Computed values

SevenNet-l3i5 (machine-learned potential) gives CsCl-type cobalt monosilicide [Pm-3m, cubic] an E − E(P213) of 194.1 meV atom⁻¹.